SG4 gives BaSrRhGe (R3m) (-2% biaxial strain in the (0001) plane) a V/N of 32.9 Å³ per atom.
r²SCAN predicts that cobalt diphosphide (CoP2) (Pa-3, #205) has a V/N of 13.2 Å³ per atom.